Compound	Symmetry	Functional	Average volume per atom [Å³/atom]
ThRhSn intermetallic	P-62m	DFT (r2SCAN)	22.6
TiCrCo<sub>2</sub> intermetallic	P4/mmm	DFT (r2SCAN)	12.4